Simulation summary

formula & space group & theory & result \\
\hline
tetragonal YOBr (yttrium oxide bromide) & P4/nmm & DFT (r2SCAN) & volume 21 Å³/atom \\
orthorhombic B6CrLaMo & Imm2 & DFT (r2SCAN) & largest atomic moment 1.30 μB; magnetisation 0.00 T; size of the spin polarisation at Fermi level 0.0 %; lead of parallel spins over the best other order -12 meV per magnetic atom \\